Calculated properties

- InGaP₂ (No. 156): GFN1-xTB (tight binding) mean atomic volume 24.1 Å3/atom
- Hf2VS4Te2 (Cm): rev-vdW-DF2 formation enthalpy -1.16 eV atom⁻¹
- Na₃CrH₆ (No. 12): DFT-PBEsol mean distance between the Na site and its first-shell neighbors 2.326 Å
- YCo₂P₂ (No. 139): r²SCAN-L calculated VBM–CBM gap 0.00 eV
- NaLi₂WF₆ (No. 148): SevenNet-l3i5 (machine-learned potential) (remark: without LO-TO splitting) maximum zone-center phonon frequency (no LO-TO splitting) 487 1/cm
- B₅PAs₄ (No. 160): SevenNet-l3i5 (machine-learned potential) (remark: without LO-TO splitting) maximum zone-center phonon frequency (no LO-TO splitting) 624 1/cm
- B3 BeTe, -0.8% biaxial strain in the (111) plane: DFT-PBEsol mean atomic volume 21.7 Å3/atom
- PtIrCu₂Al₆ (No. 156): MACE-MPA-0 (machine-learned potential) formation enthalpy -0.59 eV atom⁻¹